K4Nb6O17 (Pna21) by r2SCAN+D3 (remark: the highest of several in any direction) → LO phonon frequency at Γ 945 1/cm
beta-Bi2Mo2O9 by revPBE+D3 (remark: D3 may have made this false; the highest of several in any direction) → LO phonon frequency at Γ 903 1/cm
YbTe (Fm-3m) by OFR2 (remark: the same as its TO mode, since it is a metal in this method) → LO phonon frequency at Γ 125 1/cm [measured: zone-centre LO phonon = 145 cm⁻¹ (IR)]
T′-phase neodymium cuprate by HSE06 hybrid DFT (remark: the highest of several in any direction) → LO phonon frequency at Γ 614 1/cm
KPb2Cl5 (potassium lead chloride) (P2_1/c) by r2SCAN+D4 (remark: it relaxed far from the starting structure; the highest of several in any direction) → LO phonon frequency at Γ 229 1/cm
Li2GeO3 (lithium metagermanate) (Cmc2_1) by r2SCAN+rVV10 (remark: the highest of several in any direction) → LO phonon frequency at Γ 908 1/cm
ilmenite-type nickel titanate by DFT-LDA (remark: the highest of several in any direction) → LO phonon frequency at Γ 660 1/cm
rhombohedral tetracesium lead hexabromide by r2SCAN0 (remark: the highest of several in any direction) → LO phonon frequency at Γ 128 1/cm
alpha-molybdenum trioxide (Pnma) by DFT-LDA (remark: the highest of several in any direction) → LO phonon frequency at Γ 1048 1/cm
CdCl2 (R-3m) by revPBE+D3 (remark: the highest of several in any direction) → LO phonon frequency at Γ 230 1/cm
zircon-type scandium phosphate (I4_1/amd) by HSE06+D3 (remark: the highest of several in any direction) → LO phonon frequency at Γ 1240 1/cm
B1 cadmium oxide by MS2 (remark: the same as its TO mode, since it is a metal in this method) → LO phonon frequency at Γ 262 1/cm [measured: zone-centre LO phonon = 527 cm⁻¹ (cubic)]